Computed values

Task: estimate the r²SCAN+rVV10 result for La8Ru3I4 (R-3m, rhombohedral).
Answer: density 6.47 g/cc, crystal binding energy relative to isolated atoms 4.88 eV atom⁻¹ and total DOS at the Fermi energy 0.532 per eV per atom

Task: estimate the DFT-HSE06 result for Cs3Ag(CN)2 (P-3m1).
Answer: computed minimum vertical gap between the valence and conduction bands 2.63 eV

Task: estimate the DFT-r2SCAN result for VFeCo2 (Fm-3m, cubic).
Answer: formation energy per atom -0.15 eV atom⁻¹

Q: What does DFT-PBEsol give for Ni3SnSiP (Cmc2_1, orthorhombic)?
A: The atomic volume is 13.5 Å³/atom.

Q: What does r²SCAN+U give for V2SiO7 (P4_2/m, tetragonal)?
A: The density is 1.45 g/cc and the decomposition energy (negative if stable) is 70 meV/atom.

Task: estimate the r²SCAN+rVV10 result for Na2Co2O5 (Ccc2, orthorhombic).
Answer: maximum magnetic moment on an individual atom 2.68 μB, μ_0M 0.00 T and energetic preference for ferromagnetism over the lowest-lying alternative ordering -567 meV per magnetic atom

Task: estimate the DFT-PBE result for Li9Si2 (R-3m).
Answer: formation energy per atom -0.19 eV atom⁻¹

Task: estimate the r²SCAN+rVV10 result for GdAgS2 (R-3m, rhombohedral).
Answer: density 6.40 g/cc, decomposition energy (negative if stable) 28 meV/atom and crystal binding energy relative to isolated atoms 4.91 eV atom⁻¹

Q: What does DFT-r2SCAN give for TiP-type ZrAs (P63/mmc)?
A: The B_0 is 126 GPa.

Task: estimate the DFT-r2SCAN result for Sr2TeBr2 (P-3m1, trigonal).
Answer: density 4.14 g/cc, decomposition energy (negative if stable) 21 meV/atom and crystal binding energy relative to isolated atoms 3.95 eV atom⁻¹

Task: estimate the DFT-r2SCAN result for Li2FeMoO6 (R3, rhombohedral).
Answer: net magnetization 0.00 μB/atom

Q: What does r²SCAN+rVV10 give for SrFe2OS2 (Pmmn, orthorhombic)?
A: The formation energy per atom is -1.50 eV atom⁻¹.

Task: estimate the r²SCAN+D4 result for Si3H7O2(OH) (P1).
Answer: formation energy per atom -0.86 eV atom⁻¹

Task: estimate the r²SCAN+rVV10 result for Fe3O4 (Imma, orthorhombic).
Answer: net magnetization 0.57 μB/atom
Measurements on Fe3O4 (magnetite) find a saturation moment per atom of 0.586 μB (saturation moment per formula unit, 0 K).

Task: estimate the DFT-r2SCAN result for BaMnAs2 (P2_1/m, monoclinic).
Answer: maximum magnetic moment on an individual atom 3.97 μB, μ_0M 0.00 T, spin polarization ratio at the Fermi energy (absolute value) 0.0 % and energetic preference for ferromagnetism over the lowest-lying alternative ordering -434 meV per magnetic atom

Task: estimate the DFT-HSE06 result for Cs2SiS3 (C2/m, monoclinic).
Answer: computed energy band gap 4.06 eV

Task: estimate the DFT-HSE06 result for CsTlHfO3 (Amm2).
Answer: computed energy band gap 3.50 eV

Task: estimate the PBE force theorem result for BaFe2O2S2 (Pmna, orthorhombic) (transition: Néel).
Answer: Curie-Weiss temperature Θ_CW from force-theorem exchange parameters -2015 K, width of the magnon spectrum from force-theorem calculations 353 meV and speed of spin waves within the force-theorem approach 121.1 km/s

Q: What does DFT-HSE06 give for Ca3BeON2 (P4/mmm)?
A: The computed energy band gap is 2.29 eV.

Task: estimate the DFT-r2SCAN result for Heusler Ru2TaAl.
Answer: density 11.73 g/cc, crystal binding energy relative to isolated atoms 6.87 eV atom⁻¹ and total DOS at the Fermi energy 0.01 per eV per atom

Task: estimate the DFT-r2SCAN result for Na2MnSnSe4 (I-4, tetragonal).
Answer: formation energy per atom -0.93 eV atom⁻¹

Task: estimate the DFT-r2SCAN result for V2RuOs (Fm-3m).
Answer: maximum magnetic moment on an individual atom 0.87 μB, μ_0M 0.33 T, spin polarization ratio at the Fermi energy (absolute value) 71 % and energetic preference for ferromagnetism over the lowest-lying alternative ordering 48 meV per magnetic atom

Q: What does r²SCAN+rVV10 give for Ba2Fe2O5 (I-42m, tetragonal)?
A: The net magnetization is 0.00 μB/atom.

Q: What does r²SCAN+U give for NiMn2GeO6 (R3, rhombohedral)?
A: The formation energy per atom is -1.74 eV atom⁻¹.